Simulation summary

When the reaction O-SiMe2(OMe)* + O3 → O-SiMe(OMe)(OOOMe)* (oxidant's insertion; following O-H* + SiMe2(OMe)2 → O-SiMe2(OMe)* + MeOH; the grafted Si is bonded to one O of the surface) on α-cristobalite SiO2(101) with 4.9 single silanols per nm² (1.63 nm² cell) is calculated with r²SCAN+rVV10 (remark: not checked against measurements; a lower path may exist; one determinant describes ozone poorly), the Ea from the adsorbed state is 0.98 eV, the apparent activation energy (TS relative to the separated reactants) is 0.65 eV, the reverse activation barrier Ea(rev) is 3.71 eV and the overall kinetic barrier (largest cumulative energy climb between any state and a later one) is 0.98 eV.